First-principles data

monoclinic Cu<sub>2</sub>Be<sub>2</sub>GeO<sub>5</sub> (Cc, no. 9)
functional: r2SCAN meta-GGA
volume: 10.2 Å3/atom

trigonal Zn<sub>3</sub>Ge<sub>3</sub>N<sub>4</sub> (P-3m1, no. 164)
functional: r2SCAN meta-GGA
volume: 13.0 Å3/atom